Simulation summary

Task: estimate the MACE-MPA-0 (machine-learned potential) result for barium metatantalate (space group No. 12).
Answer: G_VRH 43.86 GPa, VRH Young's modulus 112.5 GPa, isotropic Poisson ratio (VRH) 0.282, longitudinal wave speed cL in a polycrystal 4.612 km s⁻¹, vt (polycrystal) 2.539 km s⁻¹ and elastic Debye temperature θD 333.4 K